A neutral V(Co) center in Co2AuS4 (I41/amd) (28-atom supercell, elemental reference states) was studied in SevenNet-l3i5 (machine-learned potential), where its E_form equals 2.8 eV.
A neutral Li(i) center in KInO2 (R-3m) (28-atom supercell, elemental reference states) was studied in DFT-PBEsol, where its E_form equals 1.1 eV.
A neutral V(Mo) center (site 2 of 2) in TaWMo2N4 (C2) (24-atom supercell, elemental reference states) was studied in DFT-PBEsol, where its E_form equals -1.0 eV.
A neutral Ga vacancy (site 1 of 2) in Ga5AlAs6 (P31m) (36-atom cell, from the pure elements) was studied in DFT-r2SCAN, where its E_form equals 3.8 eV.
A neutral V(Ti) center in BaTi2Nb2O6 (P4/mmm) (33-atom supercell, elemental reference states) was studied in DFT-PBEsol, where its E_form equals 4.6 eV.
A neutral Y vacancy in Y2ZrZn3 (P-3m1) (36-atom cell, from the pure elements) was studied in DFT-HSE06 (remark: doubtful: it includes the strain energy of another functional's geometry), where its E_form equals 2.2 eV.
Within DFT-HSE06, a neutral Sb(i) center in NiAu2Sb6 (P-31m) (27-atom supercell, elemental reference states) (remark: doubtful: it includes the strain energy of another functional's geometry) is found to have an E_form of 1.0 eV.
Within DFT-r2SCAN, a neutral Ga(i) center in Ga3P2As (P3m1) (48-atom supercell, elemental reference states) (remark: doubtful) is found to have an E_form of 3.3 eV.
Within MACE-MPA-0 (machine-learned potential), a neutral Al vacancy (next to 3 As and 3 P) in GaAl6P3As4 (P-1) (28-atom cell, from the pure elements) is found to have an E_form of 1.7 eV.
A neutral Ar(i) center in ScRu2P2 (I4/mmm) (25-atom supercell, elemental reference states) was studied in r²SCAN+SOC (remark: doubtful: it includes the strain energy of another functional's geometry), where its E_form equals 9.1 eV.
A neutral Sb(Au) center in AuSn2Sb (R-3m) (28-atom supercell, elemental reference states) was studied in DFT-HSE06 (remark: doubtful: it includes the strain energy of another functional's geometry), where its E_form equals 0.2 eV.
A neutral Ag-on-Se antisite (4-fold site) in Ba2Ag2Se3 (P-1) (28-atom cell, from the pure elements) was studied in DFT-r2SCAN, where its E_form equals 3.6 eV.
Within PET-OMat-S (machine-learned potential), a neutral B vacancy in Co3BSn (Pm-3m) (35-atom cell, from the pure elements) is found to have an E_form of 0.4 eV.
A neutral Na(Li) center in NaLiPo (P4/nmm) (24-atom supercell, elemental reference states) was studied in DFT-PBEsol, where its E_form equals 0.5 eV.
Within DFT-HSE06, a neutral Zn(Be) center in BeZnSe2 (Pmc21) (32-atom supercell, elemental reference states) is found to have an E_form of 0.2 eV.
A neutral Ir(Pt) center in Mo3IrPtAl3 (R3) (32-atom supercell, elemental reference states) was studied in r²SCAN+SOC (remark: doubtful: it includes the strain energy of another functional's geometry), where its E_form equals -0.1 eV.